DFT results

Crystal & Space group & Functional & Result \\
\hline
In4GeS4 & Pa-3 & Boltzmann equation in r2SCAN+rVV10 & ratio of coherence conductivity κ_c to total lattice thermal conductivity κ_L at 300 K (BTE with the r2SCAN functional) 5.01 %; κ_L,max/κ_L,min at 300 K (r2SCAN, BTE) 1.00; lowest principal lattice thermal conductivity at 300 K from the phonon Boltzmann equation with r2SCAN force constants 3.90 W/(m·K); average phonon broadening relative to mode frequency at 300 K from the BTE with the r2SCAN functional 1.05 %; direction-averaged lattice thermal conductivity κ_L at 300 K from dispersion-corrected r2SCAN 3.9 W/(m·K) \\
Co2Si-type Sr2Ge & - & r2SCAN with spin-orbit coupling & signed inversion gap at the r2SCAN level (positive if normal, negative if inverted) 0.66 eV \\
(11-21)-oriented Zr5Al3N surface & P63/mcm & r²SCAN & surface energy σ 1.92 J/m^2 \\
HfZr5N5 & C2/m & anisotropic Eliashberg theory in r2SCAN & Tc within anisotropic Migdal-Eliashberg theory at the r2SCAN level 5.5 K \\